Computed values

FeNbO2S2 (Pm, #6), pressure: 8 GPa by PBE → magnetic moment per atom 0.17 μB per atom
CuFeSe2 (copper iron selenide) (R-3m, #166), input structure in space group C2/m by r2SCAN → magnetic moment per atom 0.79 μB per atom
GdGa2AlO6 (Cm, #8), fixed InGa2AlO6 cell by PBEsol → magnetic moment per atom 0.70 μB per atom
Fe5CoNi2B8 (Pm, #6), uniaxial [100] strain of +2% by PBEsol → magnetic moment per atom 0.24 μB per atom
cubic spinel copper(II) chromite by r2SCAN → magnetic moment per atom 0.71 μB per atom; vs experiment: CuCr2O4 (phase not stated): saturation moment per atom = 0.1 μB (4.2 K, at 7400 Oe, saturation magnetisation)
ZrCuSiAs-type LaMnAsO (P4/nmm, #129), pressure: 4 GPa by LDA → magnetic moment per atom 0.00 μB per atom
MnSiN2 (manganese silicon nitride) (Pna2_1, #33), (001)-plane biaxial strain: +3.6%, cell clamped out of plane by PBEsol → magnetic moment per atom 0.00 μB per atom
Mn2SeTe (P-4m2) by r2SCAN (remark: not the ground state) → magnetic moment per atom 2.50 μB per atom
CdCoAs2O7 (C2/c) by PBE+U → magnetic moment per atom 0.00 μB per atom
cubic SrVO3 (Pm-3m) by PBEsol (remark: doubtful) → magnetic moment per atom 0.05 μB per atom
HfCoNiSi2 (I-4m2), -0.75% biaxial strain in the (100) plane by PBE → magnetic moment per atom 0.16 μB per atom
Mn2AsCl (P-6m2) by PBE → magnetic moment per atom 0.00 μB per atom
Ti2RuFeO6 (R3, #146) by r2SCAN → magnetic moment per atom 0.40 μB per atom
Ca2LaRuO6 (R-3) by AM05 → magnetic moment per atom 0.30 μB per atom
CsVMo2O8 (P-3m1), at 8 GPa by HSE03 → magnetic moment per atom 0.17 μB per atom
CoNi4Pd5 (P-6m2, #187), fixed CoNi4Cu5 cell by PBEsol → magnetic moment per atom 0.59 μB per atom
Na4RuIrO6 (C2), +0.5% uniaxial strain along [100] by HSE06@PBE → magnetic moment per atom 0.25 μB per atom
FePtB (Ima2, #46) by LDA → magnetic moment per atom 0.73 μB per atom
AgCuCr2O4 (C2/m, #12), shear strain of +6.75% between the [100] and [010] directions by r2SCAN → magnetic moment per atom 0.75 μB per atom
CsTiICl2 (P4/mmm, #123), ε = -2.25% along [100], all other strain components zero by revPBE → magnetic moment per atom 0.40 μB per atom
MnZnOTe (P3m1, #156), (0001)-plane biaxial strain: +2% by PBE+U → magnetic moment per atom 1.25 μB per atom
Mn2Al2PbSn (P4mm, #99) by PBE → magnetic moment per atom 0.56 μB per atom
Ru7Fe5B3 (P2/m) by PBE → magnetic moment per atom 0.00 μB per atom
Co3Au (Pm-3m, #221) by r2SCAN → magnetic moment per atom 1.45 μB per atom